According to HSE06, interstitial H near the a-ZrO2/a-Al2O3 interface (2.7 Å from interface 1 in a-Al2O3, bonded to 1 O for q = +1 and to 1 Al for q = -1) (remark: one site in one model; a metastable level; this method missed its lab check) has a (0/-1) charge transition level above the a-ZrO2 VBM of 2.38 eV, an E_CBM(a-ZrO2) − ε(0/-1) of 2.69 eV, a (0/-1) charge transition level above the a-Al2O3 VBM of 2.33 eV and an E_CBM(a-Al2O3) − ε(0/-1) of 3.10 eV.